Task: estimate the r²SCAN result for the Σ17 (410)/[001] symmetrical tilt grain boundary in fcc rhodium.
Answer: d_min(Rh-Rh) 2.42 Å